{"compound": "CsCu3S2", "space_group": "P-3m1", "method": "r2SCAN+D3(BJ)", "theoretical band gap [eV]": 1.9}
{"compound": "ScGe2SbTe5", "space_group": "P3m1", "system": "-0.75% biaxial strain in the (0001) plane", "method": "LDA", "mean electron mass [electron masses]": 0.43}
{"compound": "tetragonal Fe₈Co₇Ni", "space_group": "P4/mmm", "system": "biaxial ε_∥ = -2%, (001) plane", "method": "r2SCAN+rVV10", "density of states within about 0.4 eV of the Fermi level [states/eV per atom]": 0.492, "spin polarisation near the Fermi level [%]": -52.68, "largest spin moment on one atom [μB]": 3.042}
{"compound": "hexagonal RuCrCN", "space_group": "P6̄m2", "method": "PET-OMat-S (machine-learned potential)", "remark": "without LO-TO splitting", "top optical phonon [cm⁻¹]": 661}
{"compound": "Hf2N", "space_group": "P42/mnm", "system": "+2.4% biaxial strain in the (001) plane", "method": "PBEsol", "theoretical band gap [eV]": 0.0}
{"compound": "2H-SiC", "space_group": "P63mc", "system": "+0.5% biaxial strain in the (0001) plane", "method": "PBE0@PBE", "theoretical band gap [eV]": 3.9, "measured": "unstrained SiC (2H, P63mc): band gap = 3.2 eV"}
{"compound": "InGa2Al2As5", "space_group": "Cm", "system": "+2% uniaxial strain along [010], other dimensions held", "method": "PBE", "mean distance to the nearest neighbour [Å]": 2.511, "shortest distance from As to its first shell of neighbours [Å]": 2.480, "longest distance from As to its first shell of neighbours [Å]": 2.671}
{"compound": "tetragonal Ba₃Sc₂O₆", "space_group": "I4/mmm", "method": "PBEsol", "hole mass (harmonic mean over directions) [m_e]": 1.341}
{"compound": "tetragonal Ru₂Co₃Au₃", "space_group": "P4mm", "method": "MACE-MPA-0 (machine-learned potential)", "energy of formation [eV per atom]": 0.3}
{"compound": "cubic InAlO₃", "space_group": "Pm3̄m", "method": "LDA", "volume [Å³ per atom]": 10}
{"compound": "hexagonal V₅Sb₃P", "space_group": "P6₃/mcm", "method": "PBE", "net moment [μB per atom]": 0.3}
{"compound": "trigonal Al₄PAs₂Sb", "space_group": "P3m1", "method": "PBEsol", "elastic constant C13 [GPa]": 35.50, "elastic constant C33 [GPa]": 142.1, "elastic constant C44 [GPa]": 28.32, "Poisson's ratio (Hill average)": 0.279, "Vickers hardness (empirical estimate) [GPa]": 5.396, "longitudinal speed of sound in a polycrystal [km/s]": 5.701}
{"compound": "face-centered cubic platinum", "method": "PBEsol", "density of states within about 0.2 eV of the Fermi level [states/eV per atom]": 1.783, "mean Fermi velocity [10⁵ m/s]": 4.316}
{"compound": "B2 MgAg", "space_group": "Pm3̄m", "system": "biaxial ε_∥ = -1.5%, (001) plane", "method": "PBE", "density of states within about 0.2 eV of the Fermi level [states/eV per atom]": 0.282, "mean Fermi velocity [10⁵ m/s]": 12.62, "energy relative to the unstrained cell [meV/atom]": 2.540, "mean in-plane stress, positive in tension [GPa]": -1.289}
{"compound": "alpha-MnSe", "space_group": "Fm-3m", "method": "PBE", "remark": "not the ground state", "net moment [μB per atom]": 2.3}
{"compound": "orthorhombic BaMnPbBi", "space_group": "Imm2", "method": "PBE", "net moment [μB per atom]": 0.0}
{"compound": "LuNbO4", "space_group": "P-4m2", "method": "r²SCAN", "lowest optical phonon at the zone centre (negative if imaginary) [cm⁻¹]": -188.9}
{"compound": "trigonal ordered ZnS₀.₆₂₅Se₀.₃₇₅", "space_group": "P3m1", "system": "biaxial ε_∥ = -2%, (0001) plane", "method": "r²SCAN", "mean electron mass [electron masses]": 0.17}
{"compound": "rhombohedral B₃AlP₂As₂", "space_group": "R3m", "method": "PBE", "energy of formation [eV per atom]": -0.1}
{"compound": "In3GaSb2P2", "space_group": "Cmm2", "method": "PBEsol", "lattice constant a [Å]": 8.558, "lattice constant b [Å]": 8.643, "lattice constant c [Å]": 6.113, "density [g/cm³]": 5.286, "mean distance to the nearest neighbour [Å]": 2.543, "shortest distance from Ga to its first shell of neighbours [Å]": 2.433}
{"compound": "CuAlI3Br", "space_group": "Cm", "system": "at 0.5 GPa", "method": "PBE+D3(BJ)", "volume [Å³ per atom]": 29}
{"compound": "orthorhombic In₂Ga₂AlN₅", "space_group": "C222₁", "system": "uniaxially strained by +1% along [010], zero transverse strain", "method": "AM05", "hole mass (harmonic mean over directions) [m_e]": 0.264}
{"compound": "cubic ordered Ba₀.₂₅Ca₀.₇₅", "space_group": "Fm3̄m", "method": "PBE+SOC", "volume [Å³ per atom]": 46}
{"compound": "rhombohedral PbAl₂SnO₆", "space_group": "R32", "method": "PBE", "density of states within about 0.2 eV of the Fermi level [states/eV per atom]": 0.064}